crystal; symmetry; system; method; remark; E − E(most stable step site) [eV]
Ru; P63/mmc; adsorbed atomic I on the (0001) surface, unreconstructed, with the A step (close-packed, with a square microfacet), on the vicinal (01-19) surface with terraces 10.5 Å wide on average, between A and B steps in turn, one I per 8.1 Å of step, with I at the step, in an fcc hollow, bonded to 1 Ru of the step's edge and 2 Ru of the terrace; DFT (PBEsol); "not checked against measurements; on a coarse k-mesh; may be a saddle"; 0.26